DFT results

HISS predicts that interstitial boron in monoclinic HfO2 (net spin 1 μB at charge -2 and 0 μB at charge -3, in a metastable form at charge -3) (remark: one charge is never the lowest (negative U)) has a mass-weighted displacement ΔQ between charge states -2 and -3 of 2.94 amu^½ Å and a maximum ionic displacement between the -2 and -3 charge states of 0.15 Å.

rev-vdW-DF2 with HSE06 band edges gives interstitial silicon in cubic Sc2O3 (space group Ia-3, No. 206) (with the pure elements as reservoirs) (remark: a lower state may be missing; an unsure finite-size correction; not checked against measurements) a ΔH_f (E_F = E_VBM + E_g/2) of 1.74 eV and a q minimizing the formation energy E_f(q) at E_F = E_g/2 above the VBM of 4 e.

ωB97M-V//r2SCAN+rVV10 predicts that the reaction O-H* + Ru(tmm)(CO)3 → O-Ru(CO)3(tmm·H)* (Ru(tmm)(CO)3 = tricarbonyl(trimethylenemethane)ruthenium) on OH-terminated amorphous InGaZnO4 (6.9 OH nm⁻²) (1.16 nm² cell) (remark: r2SCAN+rVV10 missed its lab check on barriers; a lower path may exist; one patch of a glass that a learned potential made; the saddle may be that of another motion; the slab has a lower form) has an activation energy from the adsorbed state of 1.34 eV and a transition-state energy relative to the separated reactants of 0.54 eV.

transition-state theory on rev-vdW-DF2//r2SCAN+rVV10 gives the reaction PH3(g) → PH2* + H* (dissociative adsorption; PH2 goes to the Si atom and H to the C atom) at an atom of a step's edge and a top atom bonded to it (bare Si and bare C) on bilayer-stepped 4H-SiC(000-1), otherwise H-saturated (2.62 nm² cell) (remark: r2SCAN+rVV10 missed its lab check on barriers) a log10 of the gas-surface reaction rate in s⁻¹ per free site at a reactant gas pressure of 1 Torr and 1100 °C of 3.3, a log10 of the gas-surface reaction rate in s⁻¹ per free site at a reactant gas pressure of 1 Torr and 1350 °C of 3.3, a log10 of the gas-surface reaction rate in s⁻¹ per free site at a reactant gas pressure of 1 Torr and 1600 °C of 3.3, a log10 of the rate coefficient in s⁻¹ for crossing the barrier out of the adsorbed state at 1100 °C of 11.5, a log10 of the rate coefficient in s⁻¹ for crossing the barrier out of the adsorbed state at 1350 °C of 11.8 and a log10 of the rate coefficient in s⁻¹ for crossing the barrier out of the adsorbed state at 1600 °C of 12.0.

r2SCAN-D4//ωB97X-D3(BJ) gives gaseous SiMe2(tBu) (name: (tert-butyl)dimethylsilicon) (remark: this method's mean absolute error is over its lab check's limit) an adiabatic electron affinity EA_ad of 0.82 eV.

ωB97X-D3(BJ) gives the pre-reaction complex of the gas-phase reaction SiCl(CH3)3 + Si(OOH)(OSiH3)3 → Si(CH3)3(OOSi(OSiH3)3) + HCl (singlet; second reactant: a molecular model of a hydroperoxide; surface modeled: silica) a r_H–Cl (bond formed during the reaction) of 2.35 Å and a H-Cl Mayer bond order (bond formed by the reaction) of 0.08.

r2SCAN ΔSCF gives the hydrogen-hydrogen pair (H_{i}–H_{i}) in ordered Hf0.5Zr0.5O2 (space group Pc, No. 7) (polar orthorhombic phase, Hf and Zr in alternate (001) planes, charge -2, atom: Zr with 2 H at 1.91 to 1.96 Å and 7 O at 2.09 to 2.75 Å, 1.9 Å from the defect) (remark: such values missed their lab check, which had only other elements) a Zr 3d binding energy shift with respect to the pristine bulk of -0.73 eV, a Zr 3d initial-state CLS vs. defect-free bulk of -0.38 eV and a core-hole screening component of the zirconium 3d XPS chemical shift vs. the defect-free crystal of -0.35 eV.

a collision-limit estimate on r2SCAN-D4//PBE0-D3(BJ) gives the gas-phase reaction W(OMe)5 → W(OMe)4 + OMe (remark: not checked against measurements) a maximum possible log10 k∞ at 200 °C, k∞ in s⁻¹ of -15.4, a maximum possible log10 k∞ at 300 °C, k∞ in s⁻¹ of -9.5 and a maximum possible log10 k∞ at 400 °C, k∞ in s⁻¹ of -5.4.

DD-RSH-CAM gives interstitial phosphorus in TiZrPb2O6 (space group R3m, No. 160) (remark: the guest may have taken a host atom's site) a shortest P–Ti separation, defect charge -3 of 2.39 Å.

RPBE predicts that Cu5 cluster on W(110) (unreacted with the surface) (remark: the same calculation in r2SCAN+rVV10 missed its lab check) has an energy of the heaped or upright form less the flat-lying form of 0.85 eV.

PBE0-D3(BJ)//ωB97X-D3(BJ) predicts that the reaction W(CO)(PH3)(g) + e⁻ → W(CO)(g) + PH3⁺(g) + 2e⁻ (remark: not checked against measurements; a ground state's spin is unsure) has a 0 K thermochemical limit for the reaction of 11.19 eV.

RPBE//rev-vdW-DF2 gives the reaction MoF2* → MoF* + F* on Mo(110) precovered with 3.6 F per nm² (1.12 nm² cell) (remark: this method puts whole depositions too far uphill) a ΔE_r (each adsorbed species calculated separately) of 0.04 eV.